Calculated properties

Calculations on the band of the O-H stretch of hydrogen-bonded OH bonded to Si (one mode per cell) at the reacting site after the step O-HfBr3* + NH3 → O-HfBr2(NH2)* + HBr (earlier: HfBr4 binds at O-H and loses Br as HBr) on hydroxylated α-cristobalite SiO₂(101) (single silanols, 4.9 OH/nm²) (1.6 nm² cell) with HSE06-D3(BJ) (remark: the product may have lower forms) yield a mean length of the stretching bonds of 0.986 Å.

Calculations on the band of the antisymmetric Si-C stretch of CH3 bonded to Si (mixed with the rock of CH3 bonded to Si; one mode per cell) at the reacting site after the step O-H* + SiMe3(NMe2) → O-SiMe3* + HNMe2 on β-Si3N4(0001) with 6.0 OH and 6.0 NH per nm² (1.5 nm² cell) with r2SCAN+rVV10 (remark: the product may have lower forms) yield a mean length of the stretching bonds of 1.859 Å, a Cartesian force constant between the bond's two atoms (along the bond) of 15.3 eV/Å² and a share of the named motion in the band of 46 %.

Calculations on the band of the antisymmetric C-H stretch of CH3 bonded to Al (4 modes per cell) at the reacting site after the step O-SiMe3* + AlMe3 → O-AlMe2* + SiMe4 (earlier: SiMe3(NMe2) binds at O-H and loses NMe2 as HNMe2) on hydroxylated α-Al₂O₃(0001) surface with 15.3 bridging OH groups per nm² (1.4 nm² cell) with DFT-PBEsol (remark: the product may have lower forms) yield a mean length of the stretching bonds of 1.107 Å.